Cu₂AgAu₂Al₂ (C2/m, monoclinic) by r2SCAN => volume-specific absorption cross-section σ_abs/V of a small sphere in H₂O (400–700 nm) 18 μm²/μm³, volume-specific absorption cross-section σ_abs/V of a small sphere in H₂O (700–1350 nm) 3.1 μm²/μm³
PaGe₃ (Pm3̄m, cubic) by r2SCAN => formation enthalpy -0.4 eV per atom